r2SCAN run on hexagonal Zr-Pt-Al compound ZrPtAl (P-62m) finished: lowest principal value of ρe-ph at room temperature from the r2SCAN functional = 32.69 μΩ-cm, ρ_max/ρ_min over crystal directions in r2SCAN = 3.32, phonon contribution to the resistivity at 77 K (Ziman formula, r2SCAN meta-GGA) = 11.03 μΩ-cm, phonon-limited temperature coefficient of resistivity α (r2SCAN, 300 K) = 0.355 % per K, Drude relaxation time at room temperature = 7.4 fs, unscreened plasma frequency ωp from the r²SCAN functional = 3.29 eV
r2SCAN+rVV10 run on trigonal rubidium tin bromide (Rb3Sn2Br9) (P3m1) finished: net magnetic moment μ = 0.0 μ_B/atom
optB86b-vdW run on tetragonal gold(I) chloride (AuCl) (I41/amd) finished: net magnetic moment μ = 0.0 μ_B/atom
vdW-DF3-opt2 run on beta-InSe (P63/mmc) finished: heat of formation = -0.5 eV/atom [measured: InSe (phase not stated): formation enthalpy = -0.622 eV/atom]
r2SCAN+rVV10 run on monoclinic SiICl (C2/m) finished: net magnetic moment μ = 0.0 μ_B/atom
r2SCAN+rVV10 run on monoclinic Br2ClF (P21/m) finished: calculated Kane energy at the minimum direct band gap = 0.01 eV
r2SCAN+rVV10 run on tetragonal BaHgSbP (P4/nmm) finished: crystallographic density Dx = 7.24 g/cm3, decomposition energy (negative if stable) = 120 meV per atom, cohesive energy = 2.94 eV/atom, N(EF) = 0.12 per eV per atom
r2SCAN run on orthorhombic TlVO2F2 (Amm2) finished: average volume per atom = 15 Å³/atom